| Compound | Symmetry | Theory | Cell volume per atom [Å3/atom] |
|---|---|---|---|
| Bi2Se | P-3m1, #164 | SevenNet-l3i5 (machine-learned potential) | 32.4 |